Computed values

We ran r²SCAN on an O atom (bonded to 3 In and 1 Ga; 3.78 Å from the defect) at an O vacancy holding one H (charge -1; as H on metal; the missing O was bonded to 2 In and 1 Zn; nearest metals In at 1.6 Å, In at 2.1 Å, In at 2.2 Å, Zn at 2.6 Å and Zn at 3.1 Å) in amorphous In-Ga-Zn-O (In:Ga:Zn = 3:1:1) (remark: not checked against measurements; a learned potential made the glass; it may ionize in a larger cell; metals trap two of the electrons, and in HSE06 such forms are almost never as stable as charge +1; without the cell's charged background, about 0.2 eV higher per unit of positive charge; with the core hole its sign may differ) and found that its initial-state O 1s binding-energy shift (relative to its element's mean in the defect-free film) is -0.01 eV and its initial-state O 1s binding-energy shift (relative to the same atom without the defect) is -0.16 eV. When an O atom (bonded to 2 In and 1 Ga; to 2 In, 1 Ga and 1 Zn without the defect; 4.00 Å from the defect) at an O vacancy holding one H (charge +1; as H on metal; the missing O was bonded to 3 In and 1 Zn; nearest metals In at 1.9 Å, In at 2.2 Å, In at 2.3 Å, Ga at 3.5 Å and Zn at 3.5 Å) in amorphous In-Ga-Zn-O (In:Ga:Zn = 2:1:1) is calculated with r²SCAN (remark: not checked against measurements; a learned potential made the glass; includes a lasting rearrangement of the glass; without the cell's charged background, about 0.2 eV higher per unit of positive charge; with the core hole its sign may differ), the initial-state O 1s binding-energy shift (relative to its element's mean in the defect-free film) is 0.30 eV and the initial-state O 1s binding-energy shift (relative to the same atom without the defect) is -0.08 eV. When an O atom (bonded to 1 In, 1 Ga and 2 Zn; 2.50 Å from the defect) at an O vacancy holding two H (charge 0; as two H on metals; the missing O was bonded to 1 In and 3 Zn; nearest metals Zn at 1.8 Å, In at 2.1 Å, Zn at 2.1 Å, Zn at 2.6 Å and Zn at 3.5 Å) in amorphous In-Ga-Zn oxide (In:Ga:Zn = 1:1:2) is calculated with r²SCAN (remark: not checked against measurements; a learned potential made the glass; with the core hole its sign may differ), the initial-state O 1s binding-energy shift (relative to its element's mean in the defect-free film) is 0.33 eV and the initial-state O 1s binding-energy shift (relative to the same atom without the defect) is 0.19 eV. We ran r²SCAN on an O atom (bonded to 2 In, 1 Ga and 1 Zn; 3.82 Å from the defect) at interstitial H (charge -1; as H on metal; nearest metals Ga at 1.6 Å, In at 2.5 Å, In at 2.5 Å, Zn at 2.6 Å and Ga at 2.6 Å) in low-density amorphous structure of InGaZnO4 at 5.53 grams per cubic centimetre (remark: not checked against measurements; a learned potential made the glass; usually not the lowest form at this charge; without the cell's charged background, about 0.2 eV higher per unit of positive charge; with the core hole its sign may differ) and found that its initial-state O 1s binding-energy shift (relative to its element's mean in the defect-free film) is 0.15 eV and its initial-state O 1s binding-energy shift (relative to the same atom without the defect) is -0.14 eV. We ran r²SCAN on an O atom (bonded to 2 In and 2 Zn; 3.24 Å from the defect) at an O vacancy holding one H (charge +1; as H on metal; the missing O was bonded to 1 In, 2 Ga and 1 Zn; nearest metals Ga at 1.8 Å, Zn at 2.0 Å, Ga at 2.3 Å, In at 2.6 Å and In at 3.3 Å) in amorphous In-Ga-Zn-O (In:Ga:Zn = 2:1:3) (remark: not checked against measurements; a learned potential made the glass; without the cell's charged background, about 0.2 eV higher per unit of positive charge; with the core hole its sign may differ) and found that its initial-state O 1s binding-energy shift (relative to its element's mean in the defect-free film) is 0.05 eV and its initial-state O 1s binding-energy shift (relative to the same atom without the defect) is -0.03 eV. We ran r²SCAN on an O atom (bonded to 4 In; 3.73 Å from the defect) at an O vacancy (charge +2; the missing O was bonded to 3 In; nearest metals In at 2.3 Å, In at 2.3 Å, In at 2.5 Å, In at 3.1 Å and In at 3.2 Å) in amorphous In-Ga-Zn-O (In:Ga:Zn = 10:1:1) (remark: not checked against measurements; a learned potential made the glass; without the cell's charged background, about 0.2 eV higher per unit of positive charge; with the core hole its sign may differ) and found that its initial-state O 1s binding-energy shift (relative to its element's mean in the defect-free film) is 0.16 eV and its initial-state O 1s binding-energy shift (relative to the same atom without the defect) is 0.01 eV. We ran r²SCAN on an O atom (bonded to 3 Ga; 2.85 Å from the defect) at interstitial H (charge -1; as H on metal; nearest metals In at 1.7 Å, Ga at 2.5 Å, Ga at 2.6 Å, Ga at 3.3 Å and Ga at 3.3 Å) in amorphous In-Ga-Zn-O (In:Ga:Zn = 2:2:1) (remark: not checked against measurements; a learned potential made the glass; the structure isn't a minimum in HSE06; usually not the lowest form at this charge; without the cell's charged background, about 0.2 eV higher per unit of positive charge; with the core hole its sign may differ) and found that its initial-state O 1s binding-energy shift (relative to its element's mean in the defect-free film) is 0.70 eV and its initial-state O 1s binding-energy shift (relative to the same atom without the defect) is -0.07 eV. When an O atom (bonded to 3 Ga; 2.78 Å from the defect) at interstitial H (charge +1; as a hydroxyl; nearest metals Ga at 2.4 Å, Zn at 2.8 Å, In at 2.8 Å, In at 3.4 Å and In at 3.5 Å) in amorphous In-Ga-Zn oxide (In:Ga:Zn = 2:3:1) is calculated with r²SCAN (remark: not checked against measurements; a learned potential made the glass; without the cell's charged background, about 0.2 eV higher per unit of positive charge; with the core hole its sign may differ), the initial-state O 1s binding-energy shift (relative to its element's mean in the defect-free film) is 0.01 eV and the initial-state O 1s binding-energy shift (relative to the same atom without the defect) is 0.29 eV.